Computed values

K2SnCl2F2 (010) (Pnma, orthorhombic)
functional: r2SCAN+rVV10
surface energy σ: 0.18 J m⁻²

Pd4Ag3Cd (101) (I4/mmm, tetragonal)
functional: PBEsol
surface energy σ: 1.29 J m⁻²

Li2Mg2SiTe (R-3m), (01-12) surface
functional: r²SCAN
surface energy σ: 0.48 J m⁻²

RbBa2GeO4F (110) (I4/mcm, tetragonal)
functional: r²SCAN
surface energy σ: 0.70 J m⁻²

LaTh2CuAs4 (112) (I-42d, tetragonal)
functional: r²SCAN
remark: may be polar
surface energy σ: 1.13 J m⁻²

ScMn6Si6 (11-20) (P6/mmm, hexagonal)
functional: r²SCAN
surface energy σ: 1.93 J m⁻²

Y4Si3H4Br4F10 (10-1) (P-1, triclinic)
functional: r²SCAN
remark: perhaps lowered by a distortion
surface energy σ: 0.37 J m⁻²

Cs2RbGaOS2 (11-1) (P21/c, monoclinic)
functional: r²SCAN
surface energy σ: 0.24 J m⁻²

BaMgPdPtO6 (0001) (P-31m, trigonal)
functional: r²SCAN
remark: may be polar
surface energy σ: 1.47 J m⁻²

Tl3InSb2Te2Se4 (0001) (P-3m1, trigonal)
functional: r²SCAN
remark: may be polar
surface energy σ: 0.43 J m⁻²

TlCdAsSe3 (Pmn21), (110) surface
functional: r2SCAN+rVV10
surface energy σ: 0.35 J m⁻²

white tin (Sn), (112) slab
functional: r²SCAN
remark: perhaps lowered by a distortion
surface energy σ: 0.46 J m⁻²
observed: Sn (I41/amd): mean surface energy 0.685 J/m² (at the melting point)

MnGeO4 (P2/c), (111) surface
functional: r²SCAN
surface energy σ: 1.26 J m⁻²

ZnB4Se3 (100) (P-43m, cubic)
functional: r²SCAN
surface energy σ: 0.06 J m⁻²

orthoferrite SmFeO3 (120)
functional: r2SCAN+U
surface energy σ: 1.51 J m⁻²

Pb2SnGeTe4 (101) (Cm, monoclinic)
functional: r2SCAN+rVV10
surface energy σ: 0.37 J m⁻²

CuBe2BSe4 (103) (I-42m, tetragonal)
functional: r²SCAN
surface energy σ: 0.64 J m⁻²

PdSbAs (111) (P213, cubic)
functional: r²SCAN
surface energy σ: 0.98 J m⁻²

RbRu(CN)3 (Fm-3m), (410) surface
functional: r2SCAN+rVV10
remark: perhaps lowered by a distortion
surface energy σ: 0.83 J m⁻²

Sc2TiO5 (Cmc21), (100) surface
functional: r²SCAN
surface energy σ: 0.99 J m⁻²

NaInPb2 (311) (P4/mmm, tetragonal)
functional: r²SCAN
surface energy σ: 0.31 J m⁻²

RbBaBi (0001) (P-62m, hexagonal)
functional: r²SCAN
surface energy σ: 0.34 J m⁻²

chalcopyrite CuInTe2 (111)
functional: r2SCAN+rVV10
remark: may be polar
surface energy σ: 0.56 J m⁻²

beta-NaFeO2-type MgSiN2 (100)
functional: r2SCAN+rVV10
surface energy σ: 2.28 J m⁻²

V4CAs3 (10-10) (P63/mmc, hexagonal)
functional: PBEsol
surface energy σ: 2.10 J m⁻²

CoRu3Sb9Te3 (R3), (02-21) surface, no spin
functional: r²SCAN
remark: may be polar
surface energy σ: 0.84 J m⁻²

Ta5GaSn2 (I4/mcm), (112) surface
functional: r²SCAN
surface energy σ: 1.98 J m⁻²

LaPd2Cd3 (10-10) (P6/mmm, hexagonal)
functional: PBEsol
surface energy σ: 0.95 J m⁻²

CaMnB4 (110) (Cmmm, orthorhombic)
functional: r²SCAN
surface energy σ: 2.52 J m⁻²

MnP-type PtGe (011) (Pnma, orthorhombic)
functional: r²SCAN
surface energy σ: 0.95 J m⁻²

In7Si2O8 (331) (Fm-3m, cubic)
functional: PBEsol
remark: perhaps lowered by a distortion
surface energy σ: 0.22 J m⁻²

Ca2NiS (010) (Cmcm, orthorhombic), no spin
functional: r²SCAN
surface energy σ: 0.40 J m⁻²